First-principles data

NaFeGe2O6 [C2/c] by PBEsol+DMFT (remark: not the ground state) -> maximum long-time d-shell magnetic moment in the paramagnetic phase 4.723 Bohr magnetons, instantaneous d-shell moment (maximum over sites) 4.749 Bohr magnetons
V<sub>2</sub>Nb<sub>3</sub>Ta<sub>2</sub>C<sub>7</sub> [No. 160] by PBEsol+DMFT -> maximum long-time d-shell magnetic moment in the paramagnetic phase 0.190 Bohr magnetons, instantaneous d-shell moment (maximum over sites) 1.780 Bohr magnetons
RuCo2Al [Fm-3m], (110) surface, 4.1 Å film by PBEsol+DMFT -> maximum long-time d-shell magnetic moment in the paramagnetic phase 0.763 Bohr magnetons, instantaneous d-shell moment (maximum over sites) 1.586 Bohr magnetons, quasiparticle mass enhancement 2.132
Ba<sub>2</sub>LaFe<sub>3</sub>O<sub>9</sub> [No. 164], point defect V<sub>Fe</sub>[0] (site 1 of 2), 45 atoms per supercell by PBEsol+DMFT -> maximum long-time d-shell magnetic moment in the paramagnetic phase 3.970 Bohr magnetons, instantaneous d-shell moment (maximum over sites) 4.101 Bohr magnetons
HfIrCoIn [F-43m] by PBEsol+DMFT -> maximum long-time d-shell magnetic moment in the paramagnetic phase 0.787 Bohr magnetons, instantaneous d-shell moment (maximum over sites) 1.543 Bohr magnetons
MnPdP (100) surface [No. 129], thickness t = 3.6 Å by PBEsol+DMFT -> maximum long-time d-shell magnetic moment in the paramagnetic phase 3.641 Bohr magnetons, instantaneous d-shell moment (maximum over sites) 3.770 Bohr magnetons
FeGe<sub>2</sub> [No. 140], point defect Mn<sub>Fe</sub>, sublattice concentration 1/8 by PBEsol+DMFT -> maximum long-time d-shell magnetic moment in the paramagnetic phase 1.611 Bohr magnetons, instantaneous d-shell moment (maximum over sites) 2.409 Bohr magnetons
Sr<sub>3</sub>NbFe<sub>2</sub>O<sub>9</sub> [No. 164] by PBEsol+DMFT -> maximum long-time d-shell magnetic moment in the paramagnetic phase 4.203 Bohr magnetons, instantaneous d-shell moment (maximum over sites) 4.301 Bohr magnetons
tetragonal SrCuO<sub>2</sub>, point defect Si<sub>Cu</sub>, dopant: Si, 25% by PBEsol+DMFT -> maximum long-time d-shell magnetic moment in the paramagnetic phase 0.966 Bohr magnetons, instantaneous d-shell moment (maximum over sites) 0.991 Bohr magnetons
Co<sub>4</sub>Cu [No. 87] by PBEsol+DMFT -> maximum long-time d-shell magnetic moment in the paramagnetic phase 0.960 Bohr magnetons, instantaneous d-shell moment (maximum over sites) 1.655 Bohr magnetons, quasiparticle mass enhancement 2.713
MnNi2Al4 [R-3m], Zn substituting for Ni, 1 in 8 by PBEsol+DMFT -> maximum long-time d-shell magnetic moment in the paramagnetic phase 1.555 Bohr magnetons, instantaneous d-shell moment (maximum over sites) 2.354 Bohr magnetons
FePt<sub>2</sub>Ni [No. 99] by PBEsol+DMFT -> maximum long-time d-shell magnetic moment in the paramagnetic phase 2.530 Bohr magnetons, instantaneous d-shell moment (maximum over sites) 2.758 Bohr magnetons